First-principles data

## NiPtSi2(010) slab (Pmc21, orthorhombic), 5.9 Å film
PET-OMat-S (machine-learned potential) results
surface energy γ: 1.83 J m-2

## Cd9Hg2S12Zn (Cm, monoclinic)
PBEsol results
calculated energy band gap: 0.80 eV